## Si2CGe (space group Pmm2), neutral Ge vacancy (site 3 of 3), 48-atom cell, from the pure elements
OFR2 results
remark: doubtful: it includes the strain energy of another functional's geometry
formation energy: 0.27 eV

## Cu2GaAl3 (space group P-4m2), neutral Al vacancy (site 3 of 3), 48-atom cell, from the pure elements
optB88-vdW results
remark: doubtful: it includes the strain energy of another functional's geometry
formation energy: 1.69 eV

## Mo3ReS4Se4 (space group Pmm2), neutral Se vacancy (next to 1 Mo and 2 Re), 24-atom cell, from the pure elements
rVV10 results
formation energy: 1.59 eV

## Hf6N7Ti (space group R-3, #148), neutral Ti_Hf defect, 28-atom cell, chemical potentials of the pure elements
DFT (PBEsol) results
formation energy: 0.04 eV

## Mg5NiO6 (space group C2/m, #12), neutral V_Mg defect (site 1 of 3), 36-atom cell, chemical potentials of the pure elements
HSE06 hybrid DFT results
remark: doubtful: it includes the strain energy of another functional's geometry
formation energy: 7.86 eV

## GaSb (space group R-3m), neutral Sb vacancy, 28-atom cell, Ga-rich
r2SCAN meta-GGA results
formation energy: 2.28 eV

## Sc3In2GaN6 (space group P-3m1), neutral Sc vacancy (site 2 of 2), 36-atom cell, from the pure elements
r2SCAN meta-GGA results
formation energy: 10.25 eV

## InSn3Ti12 (space group Pmmm, #47), neutral V_Ti defect (site 3 of 5), 32-atom cell, chemical potentials of the pure elements
DFT (PBEsol) results
formation energy: 1.92 eV